{"compound": "gas-phase ion-pair formation e⁻ + GeCl2(NMe2) → GeCl(NMe2)⁺ + Cl⁻ + e⁻", "method": "CCSD(T)//ωB97X-D3(BJ)", "remark": "not checked against measurements", "thermochemical threshold at 0 K [eV]": 6.89}
{"compound": "hafnon (hafnium(IV) silicate)", "system": "point defect Ni_Hf, net spin 3 μB at charge -1 and 2 μB at charge -2", "method": "DD-r2SCAN + one-dimensional multiphonon theory with HSE06 coupling", "remark": "a real capture probably passes through an excited state; from an extrapolated curve; other routes probably dominate; such values missed their lab check badly, and real capture can be far faster", "hole-capture cross section of the -2 charge state at 300 K, direct multiphonon process [cm²]": 1.3e-21}
{"compound": "RuTi", "space_group": "Pm-3m, no. 221", "system": "In diffusing by the vacancy mechanism, on Ru's site, paired with a vacancy of Ru", "method": "optB86b-vdW on r2SCAN geometries", "remark": "the same calculation in r2SCAN missed its lab check; a structure wasn't relaxed in its final electronic state; an upper bound", "activation energy for diffusion with a frozen-in vacancy concentration [eV]": 3.89}
{"compound": "amorphous indium-zinc oxide (5:1 In:Zn)", "system": "In atom (neighbours O at 2.12, 2.15, 2.19, 2.21, 2.32 and 2.37 Å; nearest metal Zn at 2.99 Å), defect-free, quenched sample 4", "method": "r²SCAN", "remark": "not checked against measurements; a learned potential made the glass", "initial-state In 1s core-level binding energy shift relative to the In average in the defect-free film [eV]": 0.16}
{"compound": "Si dangling bond (backed by three Si) with added H near the interface of HfO2/SiO2 on Si(001)", "system": "0.6 Å into the Si from interface 1, the upper (001) face of Si against SiO2", "method": "r²SCAN", "remark": "one site in one model; a lower structure may be missing; the same calculation in HSE06 missed its lab check", "energy released on trapping interstitial hydrogen from 6.5 Å inside the silicon (positive if bound, Fermi energy at the silicon valence band top) [eV]": 2.14, "binding energy relative to interstitial H at a depth of 6.5 Å in the Si (positive if bound) with the Fermi level at Si midgap [eV]": 2.52, "BE vs. interstitial H at depth 6.5 Å in Si (EF at Si CB edge, positive = bound) [eV]": 2.32}
{"compound": "aqueous [Ni(C2H3O2)3(H2O)3]⁻", "system": "octahedral, triplet, ligand bound by 3 carboxyl O; ligand, in any protonation state: acetate", "method": "B3LYP-D4/C-PCM with 12 explicit outer waters", "mean length of the Ni–O bonds to the ligand's carboxyl donors [Å]": 2.089, "mean Ni–O(aqua) distance [Å]": 2.102, "total number of HBs donated to the outer solvating waters": 3, "nHB accepted from outer-shell waters": 9}
{"compound": "amorphous multicomponent oxide with In, Ga and Zn cations in a mole ratio of 5:1:6", "system": "O atom (bonded to 2 In and 2 Zn; 3.62 Å from the defect) at interstitial H (charge +1; as a hydroxyl; nearest metals Zn at 2.5 Å, Zn at 2.5 Å, Zn at 2.5 Å, Zn at 2.6 Å and Zn at 2.8 Å)", "method": "HSE06 on r2SCAN geometries", "remark": "such values missed their lab check; a learned potential made the glass; includes a lasting rearrangement of the glass", "NQCC C_Q for ¹⁷O [MHz]": 4.87}
{"compound": "4H-carborundum", "system": "defect pair of a B-for-C substitution and a vanadium-for-Si substitution, 4H polytype, charge 0, on the C site with 4 Si at 1.89 Å and the Si site with 4 C at 1.88 to 1.89 Å", "method": "r²SCAN", "C Bader charge (mean of 3 atoms, 2.4 Å from defect centre) [e]": -2.40, "Si Bader charge (mean of 3 atoms, 2.5 Å from defect centre) [e]": 2.56, "Si Bader charge (mean of 4 atoms, 3.2 Å from defect centre) [e]": 2.74, "Bader partial charge q on one carbon atom lying 3.3 Å from the defect center [e]": -2.74, "Si Bader charge (mean of 3 atoms, 3.8 Å from defect centre) [e]": 2.73, "Bader partial charge q on one carbon atom lying 4.0 Å from the defect center [e]": -2.73}
{"compound": "Re (rhenium)", "space_group": "P6_3/mmc, no. 194", "system": "O–vacancy complex, O next to 3 Re, including the vacancy's formation, O taken from O2 gas", "method": "r²SCAN", "remark": "not checked against measurements", "dissolution energy neglecting zero-point vibrations [eV]": 1.11, "heat of solution with zero-point correction [eV]": 1.15}
{"compound": "freestanding (210) film of orthorhombic TiO2 (brookite, space group Pbca) with a thickness of 4 cation layers", "system": "indexed on a 9.2 × 5.4 × 5.1 Å cell, with 4 HF taken up on each face per 73 Å² cell", "method": "one-shot HSE06 on r2SCAN+rVV10 orbitals and geometries", "remark": "not checked against measurements; sensitive to the arrangement of H; the k-mesh can miss a band edge", "mean IE of the two faces [eV]": 8.54}
{"compound": "polar o-phase of ZrO2 (Pca2₁)", "system": "(101) film at +3% biaxial strain, lowest unconstrained path found for polarization reversal in 32 formula units", "method": "r2SCAN+rVV10", "remark": "not checked against measurements", "transition-state energy for polarization switching, relative to the initial polar state [meV per formula unit]": 7.2}
{"compound": "BiSbTe3", "space_group": "P2/m", "system": "interstitial Ag, an ordered alloy, with the pure elements as reservoirs", "method": "r2SCAN+rVV10 with HSE06 band edges", "remark": "an unsure finite-size correction; a lower state may be missing; not checked against measurements", "formation energy with the Fermi level at midgap [eV]": 0.44, "defect charge state q (EF at midgap) [e]": 1}
{"compound": "diamond-cubic Ge", "space_group": "Fd-3m", "system": "Ru on Ge's site, at the measured lattice, charge -1, spin 1/2, about C3v symmetry, nucleus: Ge with 4 Ge at 2.44 to 2.45 Å, 8.08 Å from the atom with the most spin, mean of 3 alike", "method": "PBEsol on HSE06 geometries", "remark": "sensitive to the k-mesh; the isotropic part lacks core polarization", "isotropic ⁷³Ge hyperfine constant [MHz]": -7.47, "anisotropic ⁷³Ge hyperfine coupling constant b (A∥ = a + 2b) [MHz]": -0.20}
{"compound": "one adsorbed Bi atom on an Hf(0001) substrate", "method": "transition-state theory on r2SCAN+rVV10 with PBEsol's prefactor", "remark": "this method missed its lab check on barriers; the slab's magnetism may be an artefact; only a scale, as the barrier is under 3 kT", "site-to-site jump frequency per path along the easiest direction at 250 °C [s⁻¹]": 6.7e+10, "site-to-site jump frequency per path along the easiest direction at 400 °C [s⁻¹]": 1.2e+11}
{"compound": "Al3Sc (scandium trialuminide)", "space_group": "Pm-3m, no. 221", "system": "random distribution of Mg on the Al sublattice, 2.9 per 100 lattice sites, or 4% of the Al sites", "method": "PBEsol", "density ρ [g/cc]": 3.06, "(V − V_perfect)/V_perfect at equal number of lattice sites (uncertainty ≥ 0.5 pp) [%]": 0.7}
{"compound": "HfZrO4 (hafnium zirconate)", "space_group": "Pc, no. 7", "system": "point defect Y_Zr, polar orthorhombic phase, Hf and Zr in alternate (001) planes, charge 0, spin 1/2, about C1 symmetry, nucleus: Hf with 7 O at 2.05 to 2.21 Å, 2.16 Å from the atom with the most spin", "method": "DD-PBE0 on HSE06 geometries", "remark": "a lower, rearranged state exists", "atomic spin population (Voronoi partitioning) [electrons]": -0.017}